Formula & Symmetry & Theory & Remark & Result \\
\hline
Ti$_3$VS$_6$ & P$\bar{3}$1c, trigonal & r2SCAN & - & distance between the nearest titanium and sulfur atoms 2.43 Å; distance between the nearest vanadium and sulfur atoms 2.45 Å \\
Pt2CuGa & P4/mmm & r2SCAN & metallic, and in good metals electrons carry most of the heat & K/μ 2.73; longitudinal sound velocity 4.51 km/s; transverse sound velocity 2.24 km/s; average speed of sound 2.51 km/s; Debye temperature θ$_D$ 311 K; minimum lattice thermal conductivity 0.86 W m-1 K-1 \\